Computed values

one In atom on free-standing graphene with a divacancy whose 4 rim atoms are alternately substituted by N and O, at the transition state for crossing the sheet; r2SCAN+rVV10; vertical distance from the sheet midplane 1.38 Å; Bader charge of In 0.92 e; site-projected moment of In (Hirshfeld scheme) 0.21 Bohr magnetons; total spin magnetic moment 1 Bohr magnetons; shortest indium–oxygen distance 2.24 Å; shortest indium–nitrogen distance 2.42 Å
single Cr atom on unsupported pristine single-layer graphene at 6% equibiaxial tensile strain, at the transition state for crossing the sheet; r2SCAN+rVV10; vertical distance from the sheet midplane 0.00 Å; Bader charge of Cr 1.28 e; site-projected moment of Cr (Hirshfeld scheme) 1.80 Bohr magnetons; total spin magnetic moment 2 Bohr magnetons; shortest chromium–carbon distance 1.89 Å; sheet deformation energy 8.18 eV